## baddeleyite-type hafnium dioxide, substitutional tin impurity at the hafnium site next to a substitutional carbon impurity at the oxygen site, charge -2, on the O site with 4 Hf at 2.14 to 2.25 Å, atom: Sn with 1 C at 2.05 Å and 5 O at 2.07 to 2.34 Å, part of the defect
PBEsol ΔSCF on r2SCAN geometries results
remark: such values missed their lab check, which had only other elements
Sn 3d BE shift referenced to the tin-on-hafnium defect with charge 0: -1.21 eV

## amorphous Al2O3 layer on the SnO(001) substrate, Sn atom (bonded to 4 O at 2.13 to 2.23 Å and 1 Al at 2.96 Å; 1.9 Å into the SnO from the interface) in a stack
PBEsol ΔSCF on HSE06+D3(BJ) geometries results
remark: atoms' shifts narrowly missed their lab check; one small model of the interface
Sn 3d binding energy shift relative to the average inside the SnO layer: -0.02 eV
initial-state Sn 3d binding-energy shift with respect to the average line position in the SnO interior: -0.20 eV
Sn 3d binding-energy shift due to final-state effects (reference: average line inside the SnO): 0.18 eV

## rutile tin(IV) oxide, interstitial hydrogen atom next to a substitutional nitrogen impurity at the oxygen site, charge 0, atom: Sn with 5 O at 2.06 to 2.08 Å and 1 N at 2.12 Å, 2.1 Å from the defect
r2SCAN ΔSCF results
remark: such values missed their lab check, which had only other elements
ΔEB(Sn 3d) relative to the perfect crystal: -0.14 eV
Sn 3d initial-state CLS vs. defect-free bulk: -0.08 eV
final-state relaxation contribution to the Sn 3d BE shift from the perfect-lattice value: -0.06 eV

## diamond-cubic germanium, substitutional tin next to substitutional nitrogen, at the measured lattice, charge +1, atom: Sn with 1 N at 2.29 Å and 3 Ge at 2.63 to 2.64 Å, part of the defect
HSE06 ΔSCF on r2SCAN geometries results
remark: such values missed their lab check, which had only other elements; one k-point can split like atoms by about 0.3 eV
Sn 3d BE shift referenced to the tin-on-germanium defect with charge 0: 0.86 eV

## diamond cubic elemental silicon, interstitial nitrogen atom next to substitutional tin, charge -1, atom: Sn with 4 Si at 2.55 to 2.61 Å, part of the defect
PBEsol ΔSCF on r2SCAN geometries results
remark: such values missed their lab check, which had only other elements; one k-point can split like atoms by about 0.3 eV
Sn 3d BE shift referenced to the tin-on-silicon defect with charge 0: -0.10 eV

## α-quartz silicon(IV) oxide in No. 154, oxygen self-interstitial next to a substitutional tin impurity at the silicon site, charge -2, atom: Sn with 5 O at 1.95 to 2.04 Å, part of the defect
r2SCAN ΔSCF results
remark: such values missed their lab check, which had only other elements
Sn 3d BE shift referenced to the tin-on-silicon defect with charge 0: -2.74 eV
Sn 3d initial-state CLS vs. Sn_Si (q = 0): -2.61 eV
final-state component of the Sn 3d CLS (vs. Sn_Si with q = 0): -0.13 eV

## wurtzite zinc monoxide, substitutional tin impurity at the zinc site next to a substitutional copper impurity at the zinc site, charge +1, atom: Sn with 4 O at 1.95 to 2.04 Å, part of the defect
HSE06 ΔSCF on r2SCAN geometries results
remark: such values missed their lab check, which had only other elements
Sn 3d BE shift referenced to the tin-on-zinc defect with charge +2: -0.75 eV

## cubic yttrium(III) oxide in No. 206, substitutional tin impurity at the yttrium site, charge -1, on the Y site with 6 O at 2.28 Å, atom: Sn with 6 O at 2.37 to 2.55 Å, part of the defect
PBEsol ΔSCF on r2SCAN geometries results
remark: such values missed their lab check, which had only other elements
Sn 3d BE shift referenced to the tin-on-yttrium defect with charge +1: -1.31 eV

## InGaZnO4 in P2/m, Sn on In's site next to a vacancy of Zn, Ga and Zn ordered in rows, charge -1, on the In site with 6 O at 2.17 to 2.23 Å, atom: Sn with 6 O at 2.02 to 2.16 Å, part of the defect
r2SCAN ΔSCF results
remark: such values missed their lab check, which had only other elements
Sn 3d BE shift referenced to the tin-on-gallium defect with charge +1: -0.95 eV
Sn 3d initial-state CLS vs. Sn_Ga (q = +1): -0.93 eV
final-state component of the Sn 3d CLS (vs. Sn_Ga with q = +1): -0.02 eV

## wurtzite gallium mononitride in No. 186, nitrogen-site vacancy next to a substitutional tin impurity at the gallium site, charge 0, atom: Sn with 3 N at 2.11 to 2.17 Å, part of the defect
r2SCAN ΔSCF results
remark: such values missed their lab check, which had only other elements
Sn 3d BE shift referenced to the tin-on-gallium defect with charge +1: -1.26 eV
Sn 3d initial-state CLS vs. Sn_Ga (q = +1): -0.88 eV
final-state component of the Sn 3d CLS (vs. Sn_Ga with q = +1): -0.38 eV

## romarchite (tin(II) oxide), oxygen divacancy, charge +2, atom: Sn with 2 O at 2.18 to 2.20 Å, 2.1 Å from the defect
r2SCAN ΔSCF results
remark: such values missed their lab check, which had only other elements; less sure, as charge may have moved towards the hole
ΔEB(Sn 3d) relative to the perfect crystal: -0.29 eV
final-state relaxation contribution to the Sn 3d BE shift from the perfect-lattice value: -0.53 eV

## w-aluminium nitride, substitutional tin impurity at the aluminum site, charge -1, atom: Sn with 4 N at 2.16 to 2.68 Å, part of the defect
PBEsol ΔSCF on r2SCAN geometries results
remark: such values missed their lab check, which had only other elements
Sn 3d BE shift referenced to the tin-on-aluminum defect with charge +1: -2.30 eV

## bixbyite indium sesquioxide, interstitial fluorine atom next to a substitutional tin impurity at the indium site, charge 0, on the In site with 6 O at 2.18 Å, atom: Sn with 6 O at 2.01 to 2.11 Å, part of the defect
HSE06 ΔSCF on r2SCAN geometries results
remark: such values missed their lab check, which had only other elements
Sn 3d BE shift referenced to the tin-on-indium defect with charge +1: -0.45 eV

## sapphire (aluminium oxide), substitutional tin impurity at the aluminum site, charge -1, atom: Sn with 6 O at 2.16 to 2.40 Å, part of the defect
r2SCAN ΔSCF results
remark: such values missed their lab check, which had only other elements
Sn 3d BE shift referenced to the tin-on-aluminum defect with charge +1: -3.03 eV
Sn 3d initial-state CLS vs. Sn_Al (q = +1): -2.73 eV
final-state component of the Sn 3d CLS (vs. Sn_Al with q = +1): -0.30 eV

## β-Ga2O3 in C2/m, Sn on Ga's site next to a vacancy of O, charge +1, on the O site with 3 Ga at 1.84 to 1.94 Å and the Ga site with 4 O at 1.84 to 1.87 Å, atom: Sn with 3 O at 2.05 to 2.08 Å, part of the defect
PBEsol ΔSCF on r2SCAN geometries results
remark: such values missed their lab check, which had only other elements
Sn 3d BE shift referenced to the tin-on-gallium defect with charge +1: -0.63 eV

## zinc-blende Si0.5Ge0.5, interstitial fluorine atom next to a substitutional tin impurity at the germanium site, an ordered alloy, charge +1, atom: Sn with 1 F at 2.13 Å and 3 Si at 2.50 to 2.52 Å, part of the defect
HSE06 ΔSCF on r2SCAN geometries results
remark: such values missed their lab check, which had only other elements; the reference defect: metastable, as the same atoms form a lower defect; one k-point can split like atoms by about 0.3 eV
Sn 3d BE shift referenced to the tin-on-germanium defect with charge 0: 1.09 eV

## amorphous SiO2 on rutile SnO2(101), Sn atom (bonded to 6 O at 2.04 to 2.09 Å; 6.5 Å into the rutile SnO2 from the interface) in a stack
HSE06 ΔSCF results
remark: atoms' shifts narrowly missed their lab check; one small model of the interface
core-level Sn 3d binding-energy shift (relative to the mean line inside the rutile SnO2): -0.09 eV

## cubic diamond (carbon), substitutional tin next to substitutional oxygen, charge 0, atom: Sn with 1 O at 1.88 Å and 6 C at 1.90 to 2.49 Å, part of the defect
HSE06 ΔSCF on r2SCAN geometries results
remark: such values missed their lab check, which had only other elements
Sn 3d BE shift referenced to the tin-on-carbon defect with charge 0: 0.20 eV